Simulation summary

Calculations on the band of the Si-O stretch of OH bonded to Si (one mode per cell) at the reacting site after the step O-HfCl(OH)2* + H2O → O-Hf(OH)3* + HCl (earlier: HfCl4 binds at O-H and loses Cl as HCl, then H2O replaces the grafted group's Cl with OH, releasing HCl (twice)) on (101)-oriented alpha-cristobalite SiO2 with 4.9 Q3 Si-OH surface sites per nm² (1.6 nm² supercell) with rev-vdW-DF2 (remark: such values missed their lab check in r2SCAN+rVV10; the product may have lower forms) yield an ω_harm of 925 cm^-1.